Compound & Symmetry & Functional & Result \\
\hline
tetragonal Sc$_5$In$_2$Sb (scandium indium antimonide) & I4/mcm & DFT (r2SCAN) & average Bader charge of Sc 1.25 e; average Bader charge of In -1.90 e; average Bader charge of Sb -2.14 e \\
orthorhombic Cr$_2$SeS$_2$ & Immm & DFT (r2SCAN) & average Bader charge of Cr 1.37 e; average Bader charge of Se -0.94 e; average Bader charge of S -0.90 e \\